Within AM05, tetragonal ordered NaBeAs$_{0.75}$P$_{0.25}$ in #107 is found to have an average ε$_∞$ of 8.177 and a direction-averaged n(0) of 2.860. Within DFT-HSE06, monoclinic NaLa$_2$TlTe$_4$ in #10 is found to have a lowest zone-centre optic mode frequency (negative when imaginary) of 37.10 cm^-1.